DFT results

LaInS₂ (space group #166)
functional: r²SCAN+rVV10
cell volume per atom: 29 Å³ per atom

NaGdTe2 (space group R-3m)
functional: DFT-r2SCAN
cell volume per atom: 32 Å³ per atom

Tl₂Pb₂Sb₂Te₃ (space group #166), spin polarization neglected
functional: r²SCAN+rVV10
cell volume per atom: 35 Å³ per atom

thallium orthosilicate (space group #147)
functional: DFT-r2SCAN
cell volume per atom: 21 Å³ per atom

(H₃O)CoBr₃ (space group #161)
functional: DFT-r2SCAN
cell volume per atom: 17 Å³ per atom

W₂Ir₂PtB₅ (space group #44)
functional: DFT-r2SCAN
cell volume per atom: 11 Å³ per atom

NaLi₂B₂O₄F (space group #15)
functional: DFT-r2SCAN
cell volume per atom: 10 Å³ per atom

K₃LaBi₂ (space group #11)
functional: r²SCAN+rVV10
cell volume per atom: 39 Å³ per atom